Simulation summary

L21 Ru2CrSn
functional: DFT (r2SCAN)
cell volume per atom: 14.8 A^3/atom

Cu2 La1 Mg1 (P6_3/mmc, no. 194)
functional: DFT (r2SCAN)
cell volume per atom: 20.9 A^3/atom